Computed values

When a neutral vacant Ga site (site 2 of 5) in InGa$_{5}$P$_{2}$As$_{4}$ in P3m1 (36-atom cell) is calculated with PBEsol, the mean outward relaxation of the nearest neighbours around the defect is -0.273 angstrom and the largest atomic shift in the host crystal is 0.302 angstrom.
We ran PBEsol on a neutral vacant W site in WO$_{3}$ (tungsten trioxide) in P4/mmm (under -1% of biaxial strain in the (001) plane, 32-atom cell) and found that its mean outward relaxation of the nearest neighbours around the defect is -0.065 angstrom and its largest atomic shift in the host crystal is 0.223 angstrom.
We ran PBE on a neutral P-on-B antisite in BP (boron phosphide) in I$\bar{4}$m2 (under +1.6% of biaxial strain in the (001) plane, 32-atom cell) and found that its mean outward relaxation of the nearest neighbours around the defect is 0.232 angstrom and its largest atomic shift in the host crystal is 0.233 angstrom.
When a neutral Nb vacancy in TaNbSSe3 in P3m1 (24-atom cell) is calculated with PBE+D3(BJ), the mean outward relaxation of the nearest neighbours around the defect is 0.016 angstrom and the largest atomic shift in the host crystal is 0.098 angstrom.